DFT results

C40 CrSi$_2$, neutral chromium vacancy (V$_\text{Cr}$), 27-atom host supercell, Si-rich regime; DFT (PBE); ΔE$_f$ 1.7 eV
rock-salt PbTe (Fm-3m), neutral Pb vacancy, 32-atom cell, Te-rich; DFT (PBE) (remark: doubtful); ΔE$_f$ 1.1 eV
Cd$_2$HgS$_3$ (P3m1), neutral sulfur vacancy (V$_\text{S}$) (next to 4 Cd), -1% biaxial strain in the (0001) plane (cubic {111}), 24-atom supercell, referenced to the pure elements; DFT (PBE); ΔE$_f$ 2.7 eV
CuPt-ordered InP$_{0.5}$As$_{0.5}$ (R3m), neutral interstitial hydrogen atom (H$_\text{i}$), 28-atom supercell, referenced to the pure elements; DFT (PBEsol) (remark: doubtful); ΔE$_f$ 1.0 eV
ThZn$_4$ (I4/mmm), neutral interstitial carbon atom (C$_\text{i}$), Th-rich chemical potentials, 25 atoms per supercell, biaxial ε$_∥$ = -1.5% in (001); DFT (PBEsol); ΔE$_f$ 1.5 eV
pyrite-type IrTe$_2$, neutral tellurium antisite on the iridium site (Te$_\text{Ir}$), 24-atom host supercell, Te-rich regime; MACE-MPA-0 (machine-learned potential); ΔE$_f$ 2.5 eV
ordered Si$_{0.5}$Ge$_{0.5}$ (P1), neutral germanium vacancy (V$_\text{Ge}$) (site 2 of 4), 32-atom host supercell, Ge-rich regime; MACE-MPA-0 (machine-learned potential); ΔE$_f$ 2.0 eV
CdHg$_2$SeTe$_2$ (P3m1), neutral tellurium self-interstitial (Te$_\text{i}$), 24-atom supercell, referenced to the pure elements; DFT (PBE) (remark: doubtful: it includes the strain energy of another functional's geometry); ΔE$_f$ 1.6 eV
AlF3 (Pm-3m), neutral F vacancy, 32-atom cell, F-rich; revPBE (remark: doubtful: it includes the strain energy of another functional's geometry); ΔE$_f$ 6.5 eV
MnB$_2$ (P6/mmm), neutral boron vacancy (V$_\text{B}$), 24-atom host supercell, B-rich regime; r2SCAN+rVV10 (remark: doubtful: it includes the strain energy of another functional's geometry); ΔE$_f$ 0.8 eV
CaV$_2$O$_6$ (C2/m), neutral oxygen vacancy (Vac$_\text{O}$) (site 3 of 3), 27-atom supercell, referenced to the pure elements; DFT (PBE); ΔE$_f$ 4.2 eV
Nb$_2$WCrN$_2$ (P4mm), neutral niobium vacancy (V$_\text{Nb}$) (site 2 of 2), 24-atom supercell, referenced to the pure elements; PET-OMAD-S (machine-learned potential); ΔE$_f$ 3.1 eV
Cu$_2$Al$_3$ (P$\bar{3}$m1), neutral interstitial oxygen atom (O$_\text{i}$), 30-atom host supercell, Al-rich regime; MACE-MPA-0 (machine-learned potential); ΔE$_f$ -2.8 eV
Al2SbBi (No. 115), neutral aluminum-on-bismuth antisite defect, pure-element reservoirs, 32-atom supercell; PBE+D3(BJ) (remark: doubtful: it includes the strain energy of another functional's geometry); ΔE$_f$ 1.5 eV
ordered Hf$_{0.5}$Zr$_{0.5}$O$_2$ (P$\bar{4}$m2), neutral zirconium vacancy (V$_\text{Zr}$), 24-atom supercell, referenced to the pure elements; TPSS (remark: doubtful: it includes the strain energy of another functional's geometry); ΔE$_f$ 15.8 eV
ordered Mg$_{0.5}$Zn$_{0.5}$O (R3m), neutral magnesium antisite on the zinc site (Mg$_\text{Zn}$), 28-atom supercell, referenced to the pure elements; LAK (remark: doubtful: it includes the strain energy of another functional's geometry); ΔE$_f$ -2.2 eV
LaIn$_3$ (Pm$\bar{3}$m), neutral indium vacancy (V$_\text{In}$), 32-atom host supercell, La-rich regime; DFT (PBEsol) (remark: doubtful: it includes the strain energy of another functional's geometry); ΔE$_f$ 1.0 eV
MoP (P63/mmc), neutral Mo vacancy (site 2 of 2), 32-atom cell, Mo-rich; MACE-MPA-0 (machine-learned potential); ΔE$_f$ 2.1 eV
cubic Laves phase CaAl$_2$, neutral interstitial oxygen atom (O$_\text{i}$), 24-atom host supercell, Al-rich regime; DFT (PBEsol); ΔE$_f$ -3.9 eV
ordered PbSn$_2$S$_{1.5}$Se$_{1.5}$ (Pm), neutral tin antisite on the lead site (Sn$_\text{Pb}$) (next to 4 S and 2 Se), 24-atom supercell, referenced to the pure elements; r2SCAN meta-GGA (remark: doubtful: it includes the strain energy of another functional's geometry); ΔE$_f$ 0.5 eV
Ca$_3$Cu$_2$O$_4$Cl$_2$ (I4/mmm), neutral interstitial fluorine atom (F$_\text{i}$), 44-atom supercell, referenced to the pure elements; DFT (PBE); ΔE$_f$ -1.4 eV
ordered Sn$_{0.125}$Si$_{0.875}$ (Pm), neutral silicon antisite on the tin site (Si$_\text{Sn}$), biaxially strained by -1% in the (001) plane ({10-10} in parent hexagonal indices), supercell of 32 atoms, Sn-rich limit; PET-MAD-S 1.6 (machine-learned potential); ΔE$_f$ -0.8 eV
In$_2$Ga$_3$AlAs$_6$ (Cm), neutral indium vacancy (V$_\text{In}$) (site 2 of 2), 36-atom supercell, referenced to the pure elements; DFT (PBEsol) (remark: doubtful); ΔE$_f$ 2.6 eV
ordered Ge$_{0.75}$Si$_{0.25}$ (P3m1), neutral germanium self-interstitial (Ge$_\text{i}$), 36-atom host supercell, Ge-rich regime; r2SCAN meta-GGA (remark: doubtful: it includes the strain energy of another functional's geometry); ΔE$_f$ 3.7 eV
CaPd$_2$As$_2$ (I4/mmm), neutral arsenic antisite on the palladium site (As$_\text{Pd}$), 25-atom supercell, referenced to the pure elements; r2SCAN meta-GGA; ΔE$_f$ 2.2 eV
LiHg$_3$ (P6$_3$/mmc), neutral mercury vacancy (V$_\text{Hg}$), 24-atom host supercell, Hg-rich regime; r2SCAN+D3(BJ) (remark: doubtful: it includes the strain energy of another functional's geometry); ΔE$_f$ 0.7 eV
TiSi$_3$O$_8$ (C2/m), neutral titanium antisite on the silicon site (Ti$_\text{Si}$) (site 2 of 2), 36-atom supercell, referenced to the pure elements; DFT (PBE); ΔE$_f$ -0.9 eV
AuAlC2N4 (C2/m), neutral Al interstitial, 24-atom cell, from the pure elements; MACE-MPA-0+D3(BJ) (machine-learned potential); ΔE$_f$ 0.3 eV
SnGa$_4$Se$_7$ (Pc), neutral gallium vacancy (V$_\text{Ga}$) (site 3 of 4), 24-atom supercell, referenced to the pure elements; SCAN (remark: doubtful: it includes the strain energy of another functional's geometry); ΔE$_f$ 3.0 eV
NbWSe$_4$ (Pmmn), neutral tungsten antisite on the niobium site (W$_\text{Nb}$), 24-atom supercell, referenced to the pure elements; r2SCAN+rVV10 (remark: doubtful: it includes the strain energy of another functional's geometry); ΔE$_f$ 1.0 eV
NiCuAl (P3m1), neutral aluminum antisite on the nickel site (Al$_\text{Ni}$), 27-atom supercell, referenced to the pure elements; optB88-vdW (remark: doubtful: it includes the strain energy of another functional's geometry); ΔE$_f$ -0.3 eV
InGa2AlO6 (R3), neutral In vacancy, 40-atom cell, from the pure elements; DFT (PBEsol); ΔE$_f$ 8.0 eV